When Cr on B's site in BN [F-43m] (charge -1, spin 2, about Cs symmetry, nucleus: B with 4 N at 1.51 to 1.59 Å, 2.58 Å from the atom with the most spin, mean of 4 alike) is calculated with DFT-HSE06, the ¹¹B nuclear quadrupole coupling eQV_zz/h is -0.56 MHz, the quadrupolar asymmetry parameter ηQ is 0.69, the integrated spin magnetization in the atom's Voronoi volume is 0.020 electrons, the integrated s spin density inside the atomic PAW sphere is 0.002 electrons and the site-projected net spin of p character (PAW sphere) is 0.005 electrons.